Simulation summary

According to DFT-r2SCAN, LaAsO3 in P21/c (remark: without LO-TO splitting) has a highest optical phonon frequency at Γ of 758 cm^-1.

According to DFT-r2SCAN, Au11PdLa in C2/m (remark: has imaginary modes; without LO-TO splitting) has a highest optical phonon frequency at Γ of 207 cm^-1.

At the r2SCAN+U level, MnS2O4As2F12 in Fdd2 (remark: without LO-TO splitting) shows a highest optical phonon frequency at Γ of 1347 cm^-1.

At the r2SCAN+U level, NiZnCaF6 in P42nm (remark: without LO-TO splitting) shows a highest optical phonon frequency at Γ of 510 cm^-1.